calcium fluoroberyllate in I4_1/a by an estimate of Eu²⁺'s light (r2SCAN+U ΔSCF and a learned potential's force constants) => estimated energy difference between the Eu(II) absorption and emission maxima 0.11 eV, predicted full width at half maximum of Eu²⁺ emission at room temperature 138 meV